formula & system & theory & remark & result \\
\hline
freestanding (001)-oriented monoclinic HfO$_{2}$ (P21/c) thin film with a thickness of 6 cation layers & 2x1 cell, bare film, Al-doped at 2 Hf sites with 1 O vacancy, cell area 53 Å², dopants in the 2nd cation layer & r²SCAN+rVV10 & not checked against measurements & mean change on doping in the bond vectors of cation layer 1 (counted from the face near the dopants) 1.11 Å; mean change on doping in the bond vectors of cation layer 2 (counted from the face near the dopants) 0.67 Å; mean change on doping in the bond vectors of cation layer 3 (counted from the face near the dopants) 0.11 Å; mean change on doping in the bond vectors of cation layer 4 (counted from the face near the dopants) 0.04 Å; mean change on doping in the bond vectors of cation layer 5 (counted from the face near the dopants) 0.02 Å; mean change on doping in the bond vectors of cation layer 6 (counted from the face near the dopants) 0.01 Å \\
slab model of the orthorhombic Pca21 HfO$_{2}$ (001) surface (free-standing, 6 cation layers) & polar along c, 1×2 in-plane supercell, 2 ion pairs adsorbed (OH⁻ on the positive side, H⁺ on the negative side), 2 substitutional neodymium on hafnium sites and 1 oxygen vacancy per 52 Å² supercell, dopants in the cation plane nearest the positive polar surface & r²SCAN+rVV10 & not checked against measurements & mean change on doping in the bond vectors of cation layer 1 (counted from the polarization's positive face) 0.88 Å; mean change on doping in the bond vectors of cation layer 2 (counted from the polarization's positive face) 0.27 Å; mean change on doping in the bond vectors of cation layer 3 (counted from the polarization's positive face) 0.08 Å; mean change on doping in the bond vectors of cation layer 4 (counted from the polarization's positive face) 0.03 Å; mean change on doping in the bond vectors of cation layer 5 (counted from the polarization's positive face) 0.02 Å; mean change on doping in the bond vectors of cation layer 6 (counted from the polarization's positive face) 0.01 Å \\
slab model of the orthorhombic Pca21 Hf$_{0.5}$Zr$_{0.5}$O$_{2}$ (100) surface (free-standing, 6 cation layers) & polarization parallel to c, Hf–Zr alternating plane stacking, 1 by 2 cell, uncovered surfaces, 2 Sm for Hf with 1 O vacancy per 51 Å² of cell area, dopants mid-slab & r²SCAN+rVV10 & not checked against measurements; the doped film is only metastable & mean change on doping in the bond vectors of cation layer 1 (counted from the face with the higher vacuum level before doping) 0.36 Å; mean change on doping in the bond vectors of cation layer 2 (counted from the face with the higher vacuum level before doping) 0.43 Å; mean change on doping in the bond vectors of cation layer 3 (counted from the face with the higher vacuum level before doping) 0.39 Å; mean change on doping in the bond vectors of cation layer 4 (counted from the face with the higher vacuum level before doping) 0.14 Å; mean change on doping in the bond vectors of cation layer 5 (counted from the face with the higher vacuum level before doping) 0.05 Å; mean change on doping in the bond vectors of cation layer 6 (counted from the face with the higher vacuum level before doping) 0.02 Å \\
a free-standing (010) film of 6 cation layers cut from polar orthorhombic (Pca21) HfO2 & polar axis c, 2×1 cell, bare, doped with 1 Ti for Hf per 53 Å² cell, dopants in the outermost cation layer at the face with the higher vacuum level before doping & r²SCAN+rVV10 & not checked against measurements & mean change on doping in the bond vectors of cation layer 1 (counted from the face with the higher vacuum level before doping) 0.10 Å; mean change on doping in the bond vectors of cation layer 2 (counted from the face with the higher vacuum level before doping) 0.04 Å; mean change on doping in the bond vectors of cation layer 3 (counted from the face with the higher vacuum level before doping) 0.01 Å; mean change on doping in the bond vectors of cation layer 4 (counted from the face with the higher vacuum level before doping) 0.00 Å; mean change on doping in the bond vectors of cation layer 5 (counted from the face with the higher vacuum level before doping) 0.00 Å; mean change on doping in the bond vectors of cation layer 6 (counted from the face with the higher vacuum level before doping) 0.00 Å \\